DFT results

r²SCAN gives SiO₂–B₂O₃ glass (84.4 mol% SiO₂, 15.6 mol% B₂O₃) (remark: a learned potential made the glass) a static dielectric constant of 3.62.

r²SCAN predicts that amorphous Si$_{0.65}$B$_{0.35}$O$_{1.282}$N$_{0.362}$ (remark: a learned potential made the glass) has a static dielectric constant of 4.44.